{"compound": "orthorhombic MgSiN2", "space_group": "Pna2_1", "method": "DFT (r2SCAN)", "remark": "doubtful: it includes the strain energy of another functional's geometry", "ΔEf [eV/atom]": -1.4}
{"compound": "Fe2SSe", "space_group": "P4mm", "method": "DFT (LDA)", "remark": "doubtful: it includes the strain energy of another functional's geometry", "ΔEf [eV/atom]": -0.5}